First-principles data

SCAN+rVV10 run on lead cadmium sulfide Pb₂CdS₃ [Imm2, orthorhombic], (100) surface plane, d_slab = 4.2 Å finished: IP = 5.3 eV
HSE06 run on diyttrium triselenide (001) [Fddd, orthorhombic], d_slab = 18.1 Å finished: IP = 5.7 eV
r2SCAN+D4 run on ordered Ga₀.₂Al₀.₈As (100) [I4̄m2, tetragonal], d_slab = 8.0 Å finished: IP = 5.6 eV
PBEsol run on francium cadmium phosphide FrCdP [P4/nmm, tetragonal], (100) surface plane, d_slab = 15.7 Å finished: IP = 3.0 eV